Calculated properties

DFT-r2SCAN run on CsHS in P21/m, monoclinic finished: average distance from the Cs site to its 10 nearest neighbors = 3.558 Å